Within PBE0-D3(BJ)//ωB97X-D3(BJ), electron-impact dissociative attachment of NiI2 gas forming NiI and I⁻ (remark: not checked against measurements) is found to have a thermochemical threshold Eth(0 K) of -0.42 eV.

the appearance of F⁺ from gaseous CoF2Cl under electron impact (co-products: CoFCl + 2 e⁻) was studied in PBE0-D3(BJ)//ωB97X-D3(BJ) (remark: not checked against measurements), where its thermochemical threshold Eth(0 K) equals 20.43 eV.

the gas-phase ion-pair formation e⁻ + InH2(NEt2) → InH(NEt2)⁺ + H⁻ + e⁻ was studied in r²SCAN-D4//ωB97X-D3(BJ) (remark: not checked against measurements), where its thermochemical threshold Eth(0 K) equals 8.25 eV.

the gas-phase dissociative electron attachment e⁻ + (CF3CO)2O → CF3C(O)OCO + CF3⁻ (parent molecule: trifluoroacetic anhydride) was studied in B2GP-PLYP-D3(BJ)//ωB97X-D3(BJ) (remark: not checked against measurements), where its thermochemical threshold Eth(0 K) equals 1.99 eV.

the gas-phase ion-pair formation e⁻ + Mo(dmae) → Mo⁻ + dmae⁺ (rearranged) + e⁻ (dmae: 2-dimethylaminoethoxo) was studied in CCSD(T)//ωB97X-D3(BJ) (remark: not checked against measurements), where its thermochemical threshold Eth(0 K) equals 7.50 eV.

Within ωB97M-V//ωB97X-D3(BJ), the gas-phase dissociative ionization e⁻ + Rh(hfac)(cod) → Rh(hfac) + cod⁺ + 2 e⁻ (cod: 1,5-cyclooctadiene, hfac: hexafluoroacetylacetonato) (remark: not checked against measurements; a ground state's spin is unsure) is found to have a thermochemical threshold Eth(0 K) of 12.13 eV.

gas-phase negative ion formation via e⁻ + ZnH(NH2) → Zn(NH2)⁻ + H was studied in r²SCAN-D4//ωB97X-D3(BJ) (remark: not checked against measurements), where its thermochemical threshold Eth(0 K) equals 2.28 eV.

electron-impact cracking of AsF4 gas to AsF3⁺ + F + 2e⁻ was studied in ωB97M-V//ωB97X-D3(BJ) (remark: not checked against measurements), where its thermochemical threshold Eth(0 K) equals 13.75 eV.

the gas-phase dissociative ionization e⁻ + SiH2(NEtMe) → SiH2 + NEtMe⁺ (rearranged) + 2 e⁻ was studied in B2GP-PLYP-D3(BJ)//ωB97X-D3(BJ) (remark: not checked against measurements), where its thermochemical threshold Eth(0 K) equals 8.19 eV.

electron-impact cracking of Hf(NCO)3 gas to Hf(NCO)2⁺ + NCO + 2e⁻ was studied in ωB97M-V//ωB97X-D3(BJ) (remark: not checked against measurements), where its thermochemical threshold Eth(0 K) equals 12.39 eV.

Within CCSD(T)//ωB97X-D3(BJ), the gas-phase ion-pair formation e⁻ + AgCl(N2) → AgCl⁻ + N2⁺ + e⁻ (remark: not checked against measurements) is found to have a thermochemical threshold Eth(0 K) of 14.55 eV.

the gas-phase dissociative ionization e⁻ + TaCl4(NHMe) → TaCl3(NHMe) + Cl⁺ + 2 e⁻ was studied in B2GP-PLYP-D3(BJ)//ωB97X-D3(BJ) (remark: not checked against measurements), where its thermochemical threshold Eth(0 K) equals 16.84 eV.

Within ωB97M-V//ωB97X-D3(BJ), the gas-phase dissociative electron attachment e⁻ + Ta(NEtMe)3 → Ta(NEtMe)2 + NEtMe⁻ (remark: not checked against measurements) is found to have a thermochemical threshold Eth(0 K) of 3.05 eV.

the gas-phase dissociative electron attachment e⁻ + Hf(OMe)4(NHMe2) → Hf(OMe)3(NHMe2)⁻ + OCH3 was studied in r²SCAN-D4//ωB97X-D3(BJ) (remark: not checked against measurements), where its thermochemical threshold Eth(0 K) equals 5.02 eV.

the gas-phase dissociative electron attachment e⁻ + Sn(OH)(acac) → Sn(OH) + acac⁻ (acac: acetylacetonato) was studied in ωB97M-V//ωB97X-D3(BJ) (remark: not checked against measurements), where its thermochemical threshold Eth(0 K) equals 1.20 eV.

the gas-phase dissociative ionization e⁻ + TiCp → Ti + Cp⁺ + 2 e⁻ was studied in CCSD(T)//ωB97X-D3(BJ) (remark: not checked against measurements; a ground state's spin is unsure), where its thermochemical threshold Eth(0 K) equals 11.99 eV.

the gas-phase dissociative electron attachment e⁻ + SiMe3(O2CH) → SiMe2(O2CH) + CH3⁻ was studied in CCSD(T)//ωB97X-D3(BJ) (remark: not checked against measurements), where its thermochemical threshold Eth(0 K) equals 3.89 eV.

electron-impact cracking of GaH(AsH3) gas to Ga(AsH3)⁺ + H + 2e⁻ was studied in ωB97M-V//ωB97X-D3(BJ) (remark: not checked against measurements), where its thermochemical threshold Eth(0 K) equals 8.19 eV.

Within CCSD(T)//ωB97X-D3(BJ), the reaction Ir(CO)2(NO)(g) + e⁻ → Ir(CO)2⁻(g) + NO(g) (remark: not checked against measurements; some of this molecule's thresholds have a large triples correction) is found to have a thermochemical threshold Eth(0 K) of -0.05 eV.

the gas-phase ion-pair formation e⁻ + Si(tBu)F2 → SiF2⁻ + tBu⁺ + e⁻ was studied in ωB97M-V//ωB97X-D3(BJ) (remark: not checked against measurements), where its thermochemical threshold Eth(0 K) equals 7.65 eV.

the gas-phase dissociative electron attachment e⁻ + MoCpMe(CO) → MoCp(CO)⁻ + CH3 was studied in ωB97M-V//ωB97X-D3(BJ) (remark: not checked against measurements; a ground state's spin is unsure), where its thermochemical threshold Eth(0 K) equals 1.70 eV.

the gas-phase dissociative ionization e⁻ + InMeBr → InMe + Br⁺ + 2 e⁻ was studied in PBE0-D3(BJ)//ωB97X-D3(BJ) (remark: not checked against measurements), where its thermochemical threshold Eth(0 K) equals 14.11 eV.

Within B2GP-PLYP-D3(BJ)//ωB97X-D3(BJ), the gas-phase dissociative electron attachment e⁻ + InCpMe → InCp + CH3⁻ (remark: not checked against measurements) is found to have a thermochemical threshold Eth(0 K) of 0.13 eV.

the appearance of F⁺ from gaseous BH2F under electron impact (co-products: BH2 + 2 e⁻) was studied in r²SCAN-D4//ωB97X-D3(BJ) (remark: not checked against measurements), where its thermochemical threshold Eth(0 K) equals 24.64 eV.